amorphous In-Ga-Zn oxide (In:Ga:Zn = 5:1:3), In atom (bonded to 6 O; 3.91 Å from the defect) at an O vacancy holding two H (charge 0; as two H on metals; the missing O was bonded to 2 In and 1 Zn; nearest metals In at 2.1 Å, In at 2.1 Å, Zn at 2.2 Å, In at 3.2 Å and Zn at 3.2 Å) by r²SCAN (remark: such values missed their lab check, which had only other elements; a learned potential made the glass) -> quadrupole coupling constant C_Q of ¹¹⁵In -226 MHz, quadrupolar asymmetry 0.68
a-In-Ga-O (cation ratio In:Ga = 1:2), In atom (bonded to 6 O at 2.09 to 2.24 Å), quenched structure 1, no defects by r²SCAN (remark: such values missed their lab check, which had only other elements; a learned potential made the glass) -> quadrupole coupling constant C_Q of ¹¹⁵In 169 MHz, quadrupolar asymmetry 0.81